- α-cristobalite SiO2(101) with 4.9 single Si-OH groups per nm², reaction O-H* + VOCl3 → O-VCl3(OH)* (addition across a double bond), 1.63 nm² surface cell: rev-vdW-DF2//r²SCAN+rVV10 (remark: not checked against measurements; a lower path may exist) barrier height referenced to the adsorbed state 0.95 eV, apparent activation energy (TS relative to the separated reactants) 0.59 eV, ΔE‡_rev 0.62 eV, overall activation energy, largest rise from any state to a later one 0.95 eV